Calculated properties

At the rigid-ion Morse (force field) level, cubic Mg₃ZnO₄ [P4̄3m, no. 215] shows a highest Gamma-point phonon wavenumber of the calculated cell of 609.7 1/cm and an energy of mixing ΔE_mix (reference states: ZnO and MgO, both in space group F4̄3m) of -0.17 meV/atom.
At the PET-MAD-S 1.6 (machine-learned potential) level, monoclinic Si₃Ge₂C₇ [Cm, no. 8] shows a highest Gamma-point phonon wavenumber of the calculated cell of 1524 1/cm.
According to MACE-MPA-0 (machine-learned potential), rhombohedral ScBi₂AlO₆ [R3, no. 146] has a highest Gamma-point phonon wavenumber of the calculated cell of 578.0 1/cm.
At the DFT-PBEsol level, cubic Nb₆SnPb [Pm3̄, no. 200] shows a highest Gamma-point phonon wavenumber of the calculated cell of 202.1 1/cm and an energy of mixing ΔE_mix (reference states: Nb₃Sn and Nb₃Pb, both in space group Pm3̄n) of -1.803 meV/atom.
According to SevenNet-l3i5 (machine-learned potential), Co3InN [Pm-3m] has a highest Gamma-point phonon wavenumber of the calculated cell of 512.7 1/cm.
At the MACE-MPA-0 (machine-learned potential) level, orthorhombic SrPbHfTiO₆ [Pmmm, no. 47] shows a highest Gamma-point phonon wavenumber of the calculated cell of 772.2 1/cm.
At the MACE-MPA-0 (machine-learned potential) level, Ge2BiSbSe5 [Cm] shows a highest Gamma-point phonon wavenumber of the calculated cell of 187.9 1/cm.
According to DFT-PBE, monoclinic SiGeN₂O [Cc, no. 9] has a highest Gamma-point phonon wavenumber of the calculated cell of 951.9 1/cm and an energy of mixing ΔE_mix (reference states: Ge₂N₂O and Si₂N₂O, both in space group Imm2) of 6.455 meV/atom.
According to SevenNet-0 (machine-learned potential), cubic ZnCdNi₄O₈ [F4̄3m, no. 216] has a highest Gamma-point phonon wavenumber of the calculated cell of 545.0 1/cm.
According to DFT-PBE, rhombohedral Pb₄Sn₄S₄Te₃Se [R3m, no. 160] has a highest Gamma-point phonon wavenumber of the calculated cell of 167.9 1/cm and an energy of mixing ΔE_mix (reference states: PbSnSSe and PbSnSTe, both in space group R3m) of 5.215 meV/atom.
According to GFN1-xTB (tight binding), Si3Ge [P-4m2] has a highest Gamma-point phonon wavenumber of the calculated cell of 435.2 1/cm and a mixing energy relative to Si and Ge in the Fd3̄m structure of -71.54 meV/atom.
At the DFT-PBEsol level, tetragonal NaNbO3 [P4/mbm] shows a highest Gamma-point phonon wavenumber of the calculated cell of 863.2 1/cm.
According to DFT-r2SCAN, orthorhombic Hf₃SiO₈ [Immm, no. 71] has a highest Gamma-point phonon wavenumber of the calculated cell of 848.6 1/cm and an energy of mixing ΔE_mix (reference states: HfO₂ and SiO₂, both in space group P42/mnm) of 116.2 meV/atom.
According to MACE-MPA-0 (machine-learned potential), Ta2Ga3Ag3 [P-4m2] has a highest Gamma-point phonon wavenumber of the calculated cell of 173.4 1/cm.
At the rev-vdW-DF2 level, 3R-tungsten diselenide shows a highest Gamma-point phonon wavenumber of the calculated cell of 297.4 1/cm.
According to revPBE+D3(BJ), a two-dimensional (2D) nanosheet of AlB₂N₃ has a highest Gamma-point phonon wavenumber of the calculated cell of 1175 1/cm.
According to DFT-PBEsol, tetragonal In₂SbAs [P4̄m2, no. 115] has a highest Gamma-point phonon wavenumber of the calculated cell of 195.5 1/cm and an energy of mixing ΔE_mix (reference states: InSb and InAs, both in space group F4̄3m) of 21.21 meV/atom.
At the DFT-PBEsol level, tetragonal SiGe₃ [P4̄m2, no. 115] shows a highest Gamma-point phonon wavenumber of the calculated cell of 390.4 1/cm.
According to PET-OMat-S (machine-learned potential), orthorhombic Al₂InGaSe₄ [I222, no. 23] has a highest Gamma-point phonon wavenumber of the calculated cell of 358.5 1/cm.
At the SevenNet-0 (machine-learned potential) level, orthorhombic SnGeSi₄O₁₂ [C222, no. 21] shows a highest Gamma-point phonon wavenumber of the calculated cell of 1186 1/cm.
According to PET-OMat-S+D3(BJ) (machine-learned potential), zincblende mercury telluride has a highest Gamma-point phonon wavenumber of the calculated cell of 132.3 1/cm.
According to SevenNet-0 (machine-learned potential), rhombohedral InGaO₃ [R32, no. 155] has a highest Gamma-point phonon wavenumber of the calculated cell of 600.3 1/cm.
According to DFT-PBEsol, cubic NaLiO [F4̄3m, no. 216] has a highest Gamma-point phonon wavenumber of the calculated cell of 471.4 1/cm.
According to DFT-r2SCAN, tetragonal molybdenum trioxide [P4/nmm, no. 129] has a highest Gamma-point phonon wavenumber of the calculated cell of 1003 1/cm.